PtK<sub>2</sub>O<sub>3</sub> (space group C2/m); DFT (r2SCAN); average volume per atom: 14.1 A^3/atom
TlScTe2 (space group R-3m); r²SCAN+rVV10; average volume per atom: 31.2 A^3/atom